Relaxed structures from a DFT study of C on As's site at the Al core of the 90° Shockley partial in AlAs (F-43m)

They can include metastable forms and reference structures, such as a clean host or a free molecule. Learned potentials proposed many of the starting structures, and made any amorphous part.

The defect in the dipole's cell (Al288As287C, charge +2, net moment 1 μB), relaxed in r2SCAN:
576
Lattice="19.6482 -19.728 0.0167 22.0094 19.728 -0.0284 0 0 16.0645" pbc="T T T"
Al 18.012 -12.733 0.008
As 10.99 -10.267 0.022
As 17.981 -10.269 0.009
Al 20.306 -9.452 0.007
As 20.342 -6.989 0.012
As 27.232 -7.006 0.008
Al 15.717 -6.153 0.004
Al 22.663 -6.165 0.008
Al 29.539 -6.214 0.028
Al 8.633 -6.111 0.013
As 15.843 -3.688 0.003
As 22.791 -3.7 0.007
As 29.604 -3.746 0.022
As 8.569 -3.627 0.006
Al 3.829 -2.871 0.007
Al 18.21 -2.874 0.007
Al 25.115 -2.869 -0.003
As 3.52 -0.414 0.021
As 18.537 -0.426 -0.003
Al 8.061 0.515 0.04
As 35.482 2.835 0.007
As 21.172 2.873 -0.001
Al 23.51 3.713 -0.003
As 30.65 6.115 0.039
As 16.726 6.184 0.012
As 23.629 6.172 0.002
Al 19.032 6.991 0.004
Al 25.962 6.99 0.006
Al 32.989 6.968 0.003
As 12.159 9.438 -0.003
As 19.058 9.445 0.009
As 26.004 9.458 0.001
Al 14.461 10.223 0.033
Al 21.361 10.278 -0.002
Al 28.333 10.285 0.011
As 21.326 12.741 -0.008
As 28.319 12.763 -0.007
Al 16.723 13.484 -0.001
Al 23.634 13.566 -0.013
Al 18.887 16.83 -0.026
Al 30.632 3.632 0.1
As 14.433 12.668 0.078
Al 31.921 -3.018 0.233
Al 14.101 0.655 0.215
As 32.476 -0.609 0.745
Al 11.553 0.698 1.646
As 34.78 -0.615 1.746
As 12.254 -3.581 1.882
As 28.843 -0.473 1.946
Al 24.357 0.424 1.939
As 10.954 3.028 1.852
Al 6.558 3.775 1.931
Al 8.744 6.982 1.932
As 22.022 19.309 1.949
As 16.995 -16.839 2.005
Al 19.31 -16.012 2.006
As 19.186 -13.556 2.01
As 26.087 -13.519 1.98
Al 14.481 -12.759 2.019
Al 21.497 -12.736 2.007
As 14.476 -10.274 2.016
As 21.458 -10.278 2.011
As 28.353 -10.301 1.989
Al 23.766 -9.454 2.009
Al 30.656 -9.518 2.016
Al 9.826 -9.408 2.033
Al 16.815 -9.448 2.02
As 30.644 -7.086 2.02
As 16.854 -6.975 2.027
As 23.792 -6.996 2.013
As 9.841 -6.908 2.022
Al 19.196 -6.163 2.021
Al 26.101 -6.189 2.012
Al 12.189 -6.077 1.963
As 5.053 -3.665 2.02
As 19.325 -3.698 2.027
As 26.194 -3.726 2.007
Al 35.151 -3.047 2.017
Al 21.669 -2.865 2.011
Al 28.5 -2.933 2.021
Al 7.376 -2.786 2.043
Al 14.687 -2.846 1.997
As 21.998 -0.412 1.992
Al 4.691 0.439 2.021
Al 17.506 0.428 2.03
Al 39.34 0.437 1.951
As 4.292 2.88 1.97
As 17.711 2.88 1.995
As 24.679 2.874 1.995
Al 34.201 3.587 2.019
Al 20.036 3.707 2.003
Al 27.051 3.679 2.004
Al 13.239 3.82 2.004
As 27.135 6.149 2.01
As 34.152 6.084 2.002
As 13.296 6.248 2.009
As 20.165 6.163 2.011
Al 15.604 6.998 2.025
Al 22.479 6.998 2.009
Al 29.482 6.958 2.049
As 15.615 9.438 2.037
As 29.513 9.447 2.02
As 22.52 9.461 2.007
Al 17.911 10.256 2.019
Al 24.838 10.289 2.007
As 17.872 12.71 2.017
As 24.817 12.757 1.997
Al 20.161 13.549 2.001
Al 27.139 13.593 2.002
As 20.046 16.01 1.983
Al 22.333 16.851 1.975
Al 32.936 -6.306 2.127
As 15.192 -0.423 2.094
As 7.094 -0.326 2.119
As 31.765 2.783 2.156
As 32.891 -3.869 2.269
Al 31.075 0.413 2.479
As 11.826 -0.413 3.806
As 38.128 -0.42 3.901
Al 27.69 0.414 3.902
Al 35.745 0.421 3.879
As 20.473 -16.848 4.007
Al 22.776 -16.019 4.001
As 15.684 -13.558 4.022
As 22.647 -13.568 4.012
Al 18.014 -12.737 4.019
Al 24.942 -12.739 4.006
As 10.991 -10.276 4.033
As 17.984 -10.274 4.023
As 24.895 -10.292 4.014
Al 20.309 -9.457 4.022
Al 27.201 -9.507 4.002
Al 13.315 -9.403 4.019
As 27.191 -7.066 4.016
As 20.343 -6.994 4.025
As 13.335 -6.907 4.005
Al 29.502 -6.338 4.028
Al 22.663 -6.169 4.021
Al 15.696 -6.124 4.033
Al 8.679 -6.025 4.033
As 29.49 -3.919 4.011
As 36.288 -3.769 4.047
As 15.794 -3.65 4.049
As 22.782 -3.707 4.019
As 8.707 -3.501 4.032
Al 3.799 -2.871 4.012
Al 18.181 -2.855 4.032
Al 25.102 -2.885 4.013
Al 11.179 -2.796 3.954
As 3.467 -0.417 3.969
As 25.384 -0.426 3.984
Al 1.139 0.427 3.97
Al 20.888 0.423 4.027
As 28.203 2.838 4.036
As 14.321 2.886 3.991
As 21.177 2.875 4.009
As 35.463 2.863 4.006
As 7.586 3.02 3.983
Al 16.623 3.704 4.024
Al 23.517 3.707 4.004
Al 37.808 3.706 3.982
Al 9.871 3.822 3.952
As 16.721 6.156 4.029
As 23.638 6.171 4.012
As 9.868 6.251 3.965
Al 12.166 7.032 4.017
Al 19.026 6.978 4.022
Al 25.97 6.996 4.014
Al 32.99 6.958 4.017
As 19.056 9.433 4.022
As 12.155 9.463 4.023
As 26.019 9.47 4.011
Al 21.357 10.27 4.016
Al 28.35 10.31 4.02
As 21.32 12.731 4.008
As 28.359 12.801 4.005
Al 16.725 13.502 4.033
Al 23.625 13.557 4.002
As 23.507 16.018 3.985
Al 18.885 16.853 3.98
As 18.529 -0.407 4.08
Al 14.102 0.432 4.112
As 30.645 6.109 4.081
Al 14.47 10.215 4.052
As 14.452 12.649 4.094
Al 8.066 0.627 4.249
Al 30.617 3.625 4.151
Al 31.701 -3.043 4.272
As 31.182 -0.624 4.806
Al 10.354 0.639 5.44
As 28.868 -0.621 5.781
As 34.813 -0.478 5.921
Al 39.304 0.425 5.921
As 22.009 19.316 5.942
As 16.978 -16.847 6.018
Al 19.303 -16.022 6.019
As 19.179 -13.564 6.028
As 26.074 -13.519 6.034
Al 14.515 -12.715 6.032
Al 21.494 -12.746 6.026
As 21.454 -10.288 6.03
As 28.345 -10.271 6.023
As 14.489 -10.239 6.029
Al 23.763 -9.468 6.027
Al 30.654 -9.495 6.049
Al 9.826 -9.414 6.04
Al 16.827 -9.436 6.03
As 16.863 -6.97 6.032
As 23.779 -7.013 6.031
As 9.839 -6.918 6.035
Al 19.202 -6.159 6.032
Al 26.092 -6.231 6.032
Al 12.183 -6.066 6.035
As 26.158 -3.775 6.028
As 5.005 -3.709 6.013
As 19.328 -3.697 6.034
As 12.239 -3.572 6.048
Al 28.465 -3.043 6.009
Al 21.67 -2.866 6.029
Al 35.129 -2.943 6.036
Al 7.311 -2.819 6.015
As 6.739 -0.418 6.037
As 21.998 -0.415 6.036
Al 4.471 0.422 6.023
Al 24.329 0.437 6.009
As 4.233 2.879 6.011
As 17.733 2.869 6.035
As 24.654 2.885 6.024
As 10.98 2.965 5.952
Al 20.051 3.697 6.026
Al 27.015 3.7 6.021
Al 34.28 3.698 6.049
Al 6.496 3.77 6.011
Al 13.266 3.753 6.008
As 13.294 6.196 6.013
As 20.167 6.157 6.029
As 27.124 6.164 6.029
As 34.2 6.164 6.024
Al 8.722 7.02 5.986
Al 15.598 6.984 6.04
Al 22.48 6.987 6.022
As 22.516 9.449 6.022
As 29.507 9.457 6.034
Al 17.911 10.242 6.031
Al 24.833 10.27 6.019
As 17.879 12.691 6.029
As 24.799 12.734 6.009
Al 20.16 13.552 6.013
Al 27.116 13.56 6.006
As 20.04 16.016 5.992
Al 22.327 16.856 5.988
As 30.644 -7.059 6.057
Al 32.946 -6.295 6.113
Al 14.654 -2.796 6.08
Al 17.367 0.426 6.098
Al 29.468 6.977 6.065
As 15.612 9.427 6.058
As 32.911 -3.855 6.199
As 14.983 -0.349 6.235
As 31.946 2.836 6.173
Al 32.596 0.456 6.487
As 10.213 -0.381 7.727
Al 27.93 0.419 7.916
Al 35.969 0.399 7.884
As 20.459 -16.85 8.037
Al 22.759 -16.017 8.039
As 15.687 -13.554 8.04
As 22.648 -13.562 8.04
Al 18.015 -12.733 8.039
Al 24.939 -12.712 8.039
As 17.982 -10.268 8.04
As 24.91 -10.264 8.041
Al 20.307 -9.452 8.038
Al 27.224 -9.477 8.046
Al 13.318 -9.412 8.043
As 20.342 -6.989 8.041
As 27.236 -7.019 8.046
As 13.353 -6.925 8.036
Al 22.664 -6.165 8.038
Al 8.607 -6.139 8.04
Al 15.712 -6.143 8.045
As 36.281 -3.793 8.025
As 8.521 -3.675 8.028
As 22.789 -3.699 8.036
Al 3.8 -2.882 8.024
Al 18.2 -2.867 8.05
Al 25.114 -2.871 8.027
Al 10.832 -2.768 7.957
As 3.408 -0.433 8.044
As 25.544 -0.421 7.955
As 38.278 -0.43 7.967
Al 1.079 0.419 8.02
Al 7.922 0.433 7.971
Al 20.868 0.424 8.036
As 35.483 2.834 8.039
As 7.647 2.889 7.988
As 21.166 2.874 8.047
As 28.234 2.859 8.006
As 14.392 3.017 8.035
Al 23.504 3.71 8.036
Al 37.81 3.711 8.012
Al 9.891 3.802 7.986
Al 16.677 3.764 8.046
As 9.863 6.23 7.991
As 16.749 6.202 8.049
As 23.625 6.168 8.037
Al 12.169 7.002 8.022
Al 19.047 7.003 8.04
Al 25.957 6.982 8.039
Al 32.989 6.969 8.035
As 12.159 9.436 8.028
As 25.996 9.446 8.033
As 19.065 9.453 8.043
Al 21.365 10.278 8.031
Al 28.323 10.268 8.042
As 21.32 12.738 8.024
As 28.298 12.737 8.021
Al 16.724 13.486 8.032
Al 23.625 13.557 8.016
As 23.504 16.017 8.001
Al 18.888 16.831 8.006
As 10.989 -10.267 8.053
Al 29.54 -6.217 8.06
As 15.833 -3.682 8.05
As 29.605 -3.749 8.054
As 18.535 -0.421 8.067
Al 30.631 3.632 8.131
As 30.65 6.115 8.07
Al 14.461 10.227 8.066
As 14.433 12.671 8.11
Al 31.922 -3.02 8.266
Al 13.943 0.628 8.317
As 32.48 -0.61 8.777
Al 11.61 0.717 9.416
As 34.783 -0.616 9.78
As 16.99 -16.841 10.041
Al 19.303 -16.013 10.043
As 19.183 -13.557 10.046
As 26.09 -13.544 10.037
Al 14.481 -12.76 10.05
Al 21.494 -12.736 10.044
As 14.477 -10.274 10.047
As 21.457 -10.278 10.045
Al 23.765 -9.453 10.047
Al 30.655 -9.523 10.05
As 23.792 -6.996 10.045
As 9.842 -6.909 10.047
Al 26.102 -6.19 10.043
Al 12.176 -6.019 10.015
As 5.008 -3.701 10.045
As 26.195 -3.727 10.037
As 12.22 -3.496 9.953
Al 21.671 -2.865 10.043
Al 14.681 -2.816 10.042
As 28.844 -0.474 9.975
As 6.92 -0.424 10.03
As 22.007 -0.413 10.028
Al 4.549 0.426 10.025
Al 24.362 0.424 9.972
Al 39.33 0.434 9.999
As 4.282 2.878 10.034
As 24.681 2.874 10.03
As 10.954 3.007 10.032
Al 6.561 3.746 9.997
Al 27.052 3.678 10.037
Al 13.229 3.829 10.01
As 27.136 6.148 10.043
As 34.151 6.084 10.034
Al 8.749 6.963 10.034
Al 22.475 6.991 10.046
As 22.513 9.453 10.042
Al 24.83 10.275 10.04
As 24.799 12.74 10.029
Al 20.159 13.547 10.035
Al 27.118 13.561 10.029
As 20.041 16.007 10.018
Al 22.326 16.848 10.01
As 22.008 19.305 10.013
As 28.353 -10.316 10.054
Al 9.829 -9.408 10.063
Al 16.816 -9.45 10.05
As 30.643 -7.09 10.053
As 16.857 -6.978 10.058
Al 19.197 -6.165 10.052
As 19.329 -3.701 10.058
Al 35.151 -3.049 10.051
Al 7.333 -2.878 10.062
Al 28.501 -2.934 10.052
Al 17.479 0.421 10.104
As 17.71 2.875 10.077
Al 34.201 3.586 10.051
Al 20.031 3.702 10.06
As 20.162 6.158 10.051
As 13.294 6.257 10.052
Al 15.602 7.002 10.053
Al 29.483 6.957 10.082
As 15.614 9.441 10.07
As 29.514 9.445 10.052
Al 17.91 10.257 10.052
As 17.87 12.71 10.051
Al 32.934 -6.308 10.161
As 15.176 -0.412 10.159
As 31.765 2.783 10.186
As 32.892 -3.871 10.302
Al 31.076 0.412 10.509
As 11.446 -0.206 11.846
As 38.123 -0.423 11.947
Al 27.695 0.415 11.933
Al 35.741 0.419 11.916
As 20.466 -16.852 12.048
Al 22.762 -16.019 12.048
Al 27.197 -9.5 12.047
Al 13.315 -9.402 12.046
As 13.337 -6.904 12.028
As 29.49 -3.919 12.043
As 22.785 -3.707 12.049
As 8.692 -3.53 12.047
Al 3.796 -2.888 12.049
Al 25.105 -2.883 12.042
Al 11.118 -2.692 12.02
As 25.392 -0.426 12.014
Al 1.141 0.424 12.032
Al 7.599 0.653 12.046
As 35.459 2.862 12.039
Al 23.522 3.706 12.042
Al 37.803 3.704 12.015
As 9.888 6.142 12.046
As 23.638 6.169 12.048
Al 25.97 6.993 12.048
Al 32.99 6.958 12.049
As 26.016 9.466 12.045
As 21.315 12.726 12.042
As 28.351 12.793 12.035
Al 23.621 13.551 12.036
As 23.502 16.013 12.021
Al 18.883 16.85 12.017
As 15.682 -13.562 12.053
As 22.643 -13.568 12.052
Al 18.01 -12.739 12.052
Al 24.941 -12.745 12.051
As 10.991 -10.275 12.066
As 17.983 -10.277 12.054
As 24.893 -10.296 12.051
Al 20.306 -9.458 12.053
As 27.188 -7.061 12.052
As 20.345 -6.997 12.055
Al 29.501 -6.339 12.06
Al 22.663 -6.167 12.051
Al 8.675 -6.051 12.055
Al 15.702 -6.13 12.065
As 36.286 -3.773 12.082
As 15.802 -3.661 12.075
Al 18.188 -2.862 12.064
As 3.482 -0.427 12.05
As 18.553 -0.418 12.119
Al 20.903 0.42 12.067
Al 13.932 0.468 12.068
As 28.207 2.839 12.067
As 14.208 2.914 12.065
As 21.184 2.872 12.055
As 7.74 3.026 12.051
Al 16.546 3.696 12.073
As 16.702 6.147 12.062
As 30.646 6.109 12.114
Al 12.151 7.028 12.063
Al 19.011 6.969 12.055
As 19.048 9.425 12.056
As 12.148 9.459 12.058
Al 14.464 10.207 12.086
Al 21.35 10.264 12.05
Al 28.347 10.304 12.052
As 14.449 12.643 12.128
Al 16.722 13.497 12.068
Al 30.619 3.626 12.183
Al 31.7 -3.044 12.304
Al 10.129 3.691 12.296
As 31.182 -0.624 12.837
As 28.87 -0.62 13.814
Al 10.998 1.132 13.86
As 12.248 -3.571 14.039
Al 28.465 -3.041 14.041
Al 7.35 -2.868 14.035
As 34.807 -0.479 13.955
Al 24.342 0.436 14.042
Al 39.308 0.425 13.963
As 4.261 2.875 14.038
C 11 3.059 13.988
Al 12.894 3.698 14.005
As 13.256 6.145 14.047
Al 8.753 7.012 14.026
As 24.807 12.742 14.043
Al 20.156 13.547 14.048
Al 27.128 13.566 14.041
As 20.042 16.013 14.028
Al 22.331 16.853 14.027
As 22.019 19.313 13.997
As 16.974 -16.848 14.052
Al 19.296 -16.022 14.056
As 19.174 -13.564 14.062
As 26.098 -13.536 14.058
Al 14.515 -12.72 14.062
Al 21.486 -12.744 14.06
As 21.449 -10.286 14.063
As 28.347 -10.277 14.056
As 14.491 -10.247 14.052
Al 23.756 -9.462 14.056
Al 30.652 -9.493 14.083
Al 9.827 -9.414 14.075
Al 16.829 -9.442 14.061
As 30.642 -7.058 14.09
As 16.869 -6.978 14.06
As 23.777 -7.009 14.062
As 9.84 -6.914 14.066
Al 32.945 -6.296 14.147
Al 19.207 -6.166 14.063
Al 26.087 -6.22 14.062
Al 12.185 -6.074 14.051
As 26.156 -3.767 14.06
As 5.024 -3.695 14.052
As 19.338 -3.706 14.062
Al 21.678 -2.87 14.06
Al 35.127 -2.944 14.07
Al 14.66 -2.816 14.096
As 6.969 -0.411 14.1
As 22.018 -0.421 14.068
Al 4.581 0.43 14.06
Al 17.355 0.427 14.095
As 17.702 2.866 14.059
As 24.665 2.885 14.056
Al 6.527 3.745 14.062
Al 20.034 3.695 14.056
Al 27.023 3.702 14.054
Al 34.278 3.698 14.082
As 20.159 6.154 14.06
As 27.127 6.166 14.063
As 34.198 6.163 14.056
Al 15.561 6.946 14.068
Al 22.476 6.987 14.054
Al 29.471 6.979 14.098
As 15.595 9.398 14.091
As 22.516 9.45 14.055
As 29.508 9.461 14.068
Al 17.896 10.226 14.064
Al 24.835 10.275 14.052
As 17.874 12.68 14.063
As 32.909 -3.857 14.232
As 14.924 -0.353 14.172
As 31.944 2.836 14.206
Al 32.593 0.456 14.52
Al 10.093 3.706 15.663
As 10.431 -0.309 15.79
Al 35.965 0.4 15.915
Al 24.94 -12.707 16.05
As 13.363 -6.948 16.044
Al 10.909 -2.79 15.967
As 25.548 -0.421 15.991
As 38.271 -0.433 15.998
Al 1.148 0.423 16.044
Al 27.933 0.419 15.95
As 7.768 2.944 16.002
As 28.236 2.859 16.04
As 14.26 3.047 15.997
Al 16.606 3.746 16.048
Al 37.808 3.712 16.045
As 9.892 6.151 15.994
Al 12.16 7.007 16.04
As 23.527 16.03 16.035
As 20.466 -16.852 16.06
Al 22.763 -16.02 16.065
As 15.685 -13.553 16.073
As 22.65 -13.563 16.062
As 24.907 -10.259 16.062
Al 27.217 -9.46 16.063
Al 13.324 -9.429 16.066
As 36.281 -3.795 16.057
Al 20.874 0.423 16.051
